First-principles data

the formation of Ru(Me-amd)* and O* from RuO(Me-amd)* on the (10-11) surface of ruthenium (Me-amd: N,N'-dimethylacetamidinate) was studied in optB88-vdW//rev-vdW-DF2 (remark: this method puts whole depositions too far uphill), where its Δ_rE for separately adsorbed species equals 0.04 eV.
the reaction (CH3)3CNH* → (CH3)3CN* + H* on Mo(111) was studied in rev-vdW-DF2 (remark: not checked against measurements), where its Δ_rE for separately adsorbed species equals -0.16 eV.